Simulation summary

Task: estimate the DFT-r2SCAN result for Sn3Li14Rb2O14 (space group Immm).
Answer: mean net atomic charge of Rb from Bader analysis 0.82 e, mean net atomic charge of Li from Bader analysis 0.88 e, mean net atomic charge of Sn from Bader analysis 2.47 e and mean net atomic charge of O from Bader analysis -1.52 e

Task: estimate the r²SCAN+U result for FePb4Sb3O13 (space group R3m).
Answer: mean net atomic charge of Pb from Bader analysis 1.39 e, mean net atomic charge of Fe from Bader analysis 1.99 e, mean net atomic charge of Sb from Bader analysis 3.09 e and mean net atomic charge of O from Bader analysis -1.29 e

Q: What does r²SCAN+rVV10 give for CuAsO2 (space group P-1)?
A: The mean net atomic charge of Cu from Bader analysis is 0.64 e, the mean net atomic charge of As from Bader analysis is 1.75 e and the mean net atomic charge of O from Bader analysis is -1.19 e.

Q: What does DFT-r2SCAN give for Rh2PuSi2 (space group I4/mmm)?
A: The mean net atomic charge of Pu from Bader analysis is 1.46 e, the mean net atomic charge of Rh from Bader analysis is -0.96 e and the mean net atomic charge of Si from Bader analysis is 0.23 e.

Task: estimate the DFT-r2SCAN result for ScBa3Te2O9 (space group P-3m1).
Answer: mean net atomic charge of Ba from Bader analysis 1.60 e, mean net atomic charge of Sc from Bader analysis 2.08 e, mean net atomic charge of Te from Bader analysis 2.53 e and mean net atomic charge of O from Bader analysis -1.33 e

Q: What does DFT-r2SCAN give for Al3CuIrRhHf3 (space group P-6)?
A: The mean net atomic charge of Hf from Bader analysis is 1.63 e, the mean net atomic charge of Rh from Bader analysis is -2.52 e, the mean net atomic charge of Ir from Bader analysis is -3.10 e, the mean net atomic charge of Cu from Bader analysis is -2.65 e and the mean net atomic charge of Al from Bader analysis is 1.13 e.

Task: estimate the DFT-r2SCAN result for ZnPt4La2As3 (space group P-4m2).
Answer: mean net atomic charge of La from Bader analysis 1.66 e, mean net atomic charge of Pt from Bader analysis -0.85 e, mean net atomic charge of Zn from Bader analysis 0.40 e and mean net atomic charge of As from Bader analysis -0.11 e

Task: estimate the r²SCAN+rVV10 result for C5H4ClNO2 (space group P2_1/c).
Answer: mean net atomic charge of C from Bader analysis 0.35 e, mean net atomic charge of H from Bader analysis 0.25 e, mean net atomic charge of O from Bader analysis -0.96 e, mean net atomic charge of N from Bader analysis -0.66 e and mean net atomic charge of Cl from Bader analysis -0.16 e

Q: What does DFT-r2SCAN give for K3Na4Si3(BF4)F18 (space group Imm2)?
A: The mean net atomic charge of K from Bader analysis is 0.92 e, the mean net atomic charge of Na from Bader analysis is 0.92 e, the mean net atomic charge of Si from Bader analysis is 3.41 e, the mean net atomic charge of B from Bader analysis is 2.52 e and the mean net atomic charge of F from Bader analysis is -0.87 e.

Q: What does DFT-r2SCAN give for Cu4LaSr (space group Pmmm)?
A: The mean net atomic charge of Sr from Bader analysis is 1.32 e, the mean net atomic charge of La from Bader analysis is 1.45 e and the mean net atomic charge of Cu from Bader analysis is -0.69 e.

Q: What does DFT-r2SCAN give for Sn4Ir2Ba3 (space group C2/m)?
A: The mean net atomic charge of Ba from Bader analysis is 1.21 e, the mean net atomic charge of Ir from Bader analysis is -1.21 e and the mean net atomic charge of Sn from Bader analysis is -0.30 e.

Q: What does DFT-r2SCAN give for Zn4Tm8Ba5O21 (space group I4/m)?
A: The mean net atomic charge of Ba from Bader analysis is 1.53 e, the mean net atomic charge of Tm from Bader analysis is 2.16 e, the mean net atomic charge of Zn from Bader analysis is 1.24 e and the mean net atomic charge of O from Bader analysis is -1.42 e.

Task: estimate the r²SCAN+rVV10 result for Sr3Al2P4 (space group Pnnm).
Answer: mean net atomic charge of Sr from Bader analysis 1.43 e, mean net atomic charge of Al from Bader analysis 2.10 e and mean net atomic charge of P from Bader analysis -2.13 e

Task: estimate the DFT-r2SCAN result for Zr2ZnCaN4 (space group Cmcm).
Answer: mean net atomic charge of Ca from Bader analysis 1.52 e, mean net atomic charge of Zn from Bader analysis 0.93 e, mean net atomic charge of Zr from Bader analysis 2.33 e and mean net atomic charge of N from Bader analysis -1.78 e

Task: estimate the DFT-r2SCAN result for La2Ni8Sb (space group Amm2).
Answer: mean net atomic charge of La from Bader analysis 1.47 e, mean net atomic charge of Ni from Bader analysis -0.33 e and mean net atomic charge of Sb from Bader analysis -0.30 e

Q: What does DFT-r2SCAN give for Sr2Pd2Al3 (space group C2/m)?
A: The mean net atomic charge of Sr from Bader analysis is 1.30 e, the mean net atomic charge of Pd from Bader analysis is -2.51 e and the mean net atomic charge of Al from Bader analysis is 0.81 e.

Q: What does DFT-r2SCAN give for Sn2Ni3Mn3 (space group R3m)?
A: The mean net atomic charge of Mn from Bader analysis is 0.50 e, the mean net atomic charge of Ni from Bader analysis is -0.49 e and the mean net atomic charge of Sn from Bader analysis is -0.01 e.

Q: What does DFT-r2SCAN give for scheelite-type ReAgO4?
A: The mean net atomic charge of Ag from Bader analysis is 0.85 e, the mean net atomic charge of Re from Bader analysis is 2.94 e and the mean net atomic charge of O from Bader analysis is -0.95 e.

Task: estimate the DFT-r2SCAN result for Co8MnMg3 (space group R3m).
Answer: mean net atomic charge of Mg from Bader analysis 1.59 e, mean net atomic charge of Mn from Bader analysis 0.46 e and mean net atomic charge of Co from Bader analysis -0.65 e

Task: estimate the DFT-r2SCAN result for PtCo3Sc4 (space group Pmmm).
Answer: mean net atomic charge of Sc from Bader analysis 1.49 e, mean net atomic charge of Co from Bader analysis -1.34 e and mean net atomic charge of Pt from Bader analysis -1.94 e

Q: What does r²SCAN+U+rVV10 give for CsZn2MnI8 (space group R-3)?
A: The mean net atomic charge of Cs from Bader analysis is 0.84 e, the mean net atomic charge of Zn from Bader analysis is 0.80 e, the mean net atomic charge of Mn from Bader analysis is 1.22 e and the mean net atomic charge of I from Bader analysis is -0.46 e.

Q: What does DFT-r2SCAN give for Cs3ScAs2O8 (space group P-3m1)?
A: The mean net atomic charge of Cs from Bader analysis is 0.87 e, the mean net atomic charge of Sc from Bader analysis is 2.21 e, the mean net atomic charge of As from Bader analysis is 2.80 e and the mean net atomic charge of O from Bader analysis is -1.30 e.

Q: What does DFT-r2SCAN give for Zn4Ca (space group I4/mmm)?
A: The mean net atomic charge of Ca from Bader analysis is 1.40 e and the mean net atomic charge of Zn from Bader analysis is -0.35 e.

Q: What does r²SCAN+U give for Ca3Mn(SO4)2(OH)6·3H2O (space group P6_3/mmc)?
A: The mean net atomic charge of Ca from Bader analysis is 1.68 e, the mean net atomic charge of Mn from Bader analysis is 2.05 e, the mean net atomic charge of H from Bader analysis is 0.62 e, the mean net atomic charge of S from Bader analysis is 4.11 e and the mean net atomic charge of O from Bader analysis is -1.34 e.